{"compound": "rutile stannic oxide", "system": "point defect C_O", "method": "r²SCAN", "remark": "C_O(+6) may not be converged; C_O(+4) may not be converged; the host may rearrange around C_O(+4); the host may rearrange around C_O(+6)", "trap level Et − Ev (+6/+4) [eV]": 0.16}
{"compound": "3C-silicon carbide", "space_group": "F4̄3m", "system": "Va_C-Va_C", "method": "r²SCAN", "trap level Et − Ev (+4/+3) [eV]": 0.01, "trap level Et − Ev (+3/+2) [eV]": 0.20, "trap level Et − Ev (+2/+1) [eV]": 0.97, "trap level Et − Ev (+1/0) [eV]": 1.43}